Computed values

compound  system  functional  remark  core-level In 3d binding-energy shift (relative to its element's mean in the defect-free film) [eV]
amorphous In-Ga-Zn oxide (In:Ga:Zn = 3:1:1)  In atom (with a share of the trapped electrons; neighbours O at 2.08, 2.11 and 2.14 Å; nearest metal In at 2.76 Å; 1.56 Å from the defect) at an O vacancy with one H 3.6 Å away (charge -1; as H on metal; the missing O was bonded to 2 In and 1 Zn; the metals nearest to the vacant site are In at 1.6 Å, In at 2.1 Å, In at 2.2 Å, Zn at 2.6 Å and Zn at 3.1 Å)  LAK ΔSCF on r²SCAN geometries  not checked against measurements; a learned potential made the glass; it may ionize in a larger cell; metals trap two of the electrons, and in HSE06 such forms are almost never as stable as charge +1; without the cell's charged background, about 0.2 eV higher per unit of positive charge  -0.66
InGaZnO4 in the amorphous phase  In atom (neighbours O at 2.02, 2.07, 2.22 and 2.22 Å; H at 1.74 Å; nearest metal Ga at 3.00 Å; 1.74 Å from the defect) at an O vacancy holding one H (charge -1; as H on metal; the missing O was bonded to 3 In; nearest metals In at 1.7 Å, In at 1.8 Å, In at 2.2 Å, Zn at 3.1 Å and In at 3.2 Å)  HSE06 ΔSCF on r²SCAN geometries  not checked against measurements; a learned potential made the glass; it may ionize in a larger cell; metals trap two of the electrons, and in HSE06 such forms are almost never as stable as charge +1; without the cell's charged background, about 0.2 eV higher per unit of positive charge  -0.67